| formula | space group | theory | bulk modulus [GPa] |
|---|---|---|---|
| Na3Ba3AsSb2 | P-62m, #189 | rVV10 | 29 |
| Ta3NbCo4Ge4 | P-43m, #215 | SevenNet-0 (machine-learned potential) | 148 |
| Rh2ZnMg | P4/mmm, #123 | PBEsol | 154 |
| Zr3GaN | Cmcm, #63 | PBEsol | 153 |
| Ti2NbRh3 | P4/mmm | SevenNet-l3i5 (machine-learned potential) | 210 |
| Na2CuPS4 | I-4 | HSEsol | 36 |
| Sc2Ta3TiFe6 | I4mm, #107 | PBEsol | 190 |
| RuIrO4 | Cmmm | PBEsol | 293 |